First-principles data

1. amorphous multicomponent oxide with In, Ga and Zn cations in a mole ratio of 2:1:3, O atom (of a hydroxyl; neighbours Zn at 1.94 Å (which has 4 O), Zn at 2.08 Å (4 O); H at 0.971 Å; 0.97 Å from the defect) at an O vacancy holding two H (charge +2; as one H on metal and a hydroxyl; the missing O was bonded to 4 In; nearest metals In at 2.2 Å, In at 2.2 Å, In at 2.5 Å, Zn at 3.0 Å and In at 3.1 Å): LAK on r²SCAN geometries (remark: such values missed their lab check; a learned potential made the glass; includes a lasting rearrangement of the glass) quadrupole coupling C_Q of ¹⁷O -6.78 MHz, field-gradient asymmetry η 0.22